First-principles data

Compound, System, Theory, Remark, C_Q (e²qQ/h) of ¹⁷O [MHz], Quadrupolar asymmetry parameter ηQ
amorphous InGaZnO₄ quenched at 3 K/ps, "O atom (bonded to 2 In and 1 Ga; 3.20 Å from the defect) at interstitial H (charge -1; as H on metal; nearest metals In at 1.8 Å, Ga at 2.7 Å, Zn at 2.9 Å, Ga at 2.9 Å and In at 2.9 Å)", r2SCAN meta-GGA, such values missed their lab check; a learned potential made the glass; usually not the lowest form at this charge; includes a lasting rearrangement of the glass, 5.39, 0.54